DFT results

Formula & Symmetry & Functional & Formation energy [eV atom⁻¹] \\
\hline
Cs2H(NH2) & Pnna & HSE06 hybrid DFT & -0.3 \\